Simulation summary

BaZnO₂(011̄2) covered by tetragonal GeO₂(110)
functional: r²SCAN+rVV10 with HSE06 band edges
valence offset (film less substrate): -0.962 eV
conduction offset (film less substrate): -1.19 eV

Os on Si(001)
functional: r2SCAN meta-GGA
interface energy: 0.867 J/m²

Th₃N₄(0001) covered by BiO₂(111)
functional: r²SCAN+rVV10 with HSE06 band edges
valence offset (film less substrate): -1.82 eV
conduction offset (film less substrate): -1.74 eV

cubic CdS(110) covered by BaSnO₃(110)
functional: r²SCAN+rVV10 with HSE06 band edges
valence offset (film less substrate): -1.46 eV
conduction offset (film less substrate): -0.988 eV

LaSF(001) covered by cubic ZnS(110)
functional: r²SCAN+rVV10 with HSE06 band edges
valence offset (film less substrate): 0.741 eV
conduction offset (film less substrate): 1.79 eV

Yb₃Ge₅ deposited on CdSe(101̄0)
functional: r²SCAN with HSE06 band edges
remark: this method failed a lab check: a barrier's change between two contacts on one III–V crystal; this method failed a lab check: a barrier's change between two nitrides or other such compounds on Si or Ge
electron barrier: -0.359 eV
hole barrier: 1.77 eV

Th₆In₂O (Fm3̄m, no. 225)
functional: r2SCAN meta-GGA
volume: 27.8 Å³ per atom

Cmce CoGe2(110) on F-43m BeTe(110)
functional: r²SCAN+rVV10
remark: this method failed a lab check: work of separation
work of separation: 0.839 J/m²

Cu(111)/NbP(103) interface
functional: r²SCAN+rVV10
work of separation: 2.93 J/m²
shortest distance across: 2.22 Å
contact potential: -0.0743 eV

Cl-doped Ag at 500 K
functional: r2SCAN meta-GGA
free energy of segregation to grain boundaries: -0.496 eV
segregation energy at the deepest site: -0.677 eV
volume added per dissolved atom: 6.50 Å³

Im-3m Mo(110) on P63mc AlN(11-20)
functional: r²SCAN+rVV10
remark: this method failed a lab check: work of separation
work of separation: 2.52 J/m²

ML WSe₂ supported on Tl(0001)
functional: r²SCAN+rVV10
unrelaxed work of separation: 0.428 J/m²
spacing: 3.27 Å
work function of the contact: 3.56 eV
change of vacuum level on adding the sheet: 0.339 eV

Al(100)/LaOCl(001) interface, fit 2
functional: r²SCAN+rVV10
remark: this method failed a lab check: work of separation
work of separation: 0.248 J/m²

ErPt₂ (Fd3̄m, no. 227), (331) slab
functional: r2SCAN meta-GGA
surface energy: 1.64 J/m²

R-3c AlF3(0001) on R-3 ZnSnF6(01-12), fit 2
functional: r²SCAN+rVV10 with HSE06 band edges
valence offset (film less substrate): -1.52 eV
conduction offset (film less substrate): 2.90 eV

Th₂N₂Te(102) covered by La₂O₂S(011̄1)
functional: r²SCAN+rVV10 with HSE06 band edges
valence offset (film less substrate): -2.38 eV
conduction offset (film less substrate): -0.346 eV